compound	case	method	isotropic ¹¹B hyperfine coupling a [MHz]	axial ¹¹B hyperfine coupling b (A∥ = a + 2b) [MHz]	net spin on the atom (in its Voronoi cell) [electrons]
cubic boron nitride	Co_B defect, charge 0, spin 1, about Cs symmetry, nucleus: B with 4 N at 1.53 to 1.58 Å, 2.6 Å from the atom with the most spin, mean of 2 alike	DD-PBE0 on HSE06 geometries	1.59	1.30	0.006